Formula	Case	Method	Remark	Log10 of the rate constant of the reaction from the adsorbed state in s⁻¹ (250 °C)
amorphous SiO2 surface with an OH density of 4.1 nm⁻²	reaction O-H* + HfCl4 → O-HfCl3* + HCl at a full inhibitor layer of butylphosphonic acid (bound by BuPO3H2 + OH* → PC4H10O3* + H2O; 3.4 per nm²), 1.45 nm² supercell, gas pressure 10 Pa	transition-state theory on optB88-vdW//r2SCAN+rVV10	not checked against measurements; an unconfirmed saddle; one patch of a glass that a learned potential made; the slab has a lower form; with estimated vibrations	-10.2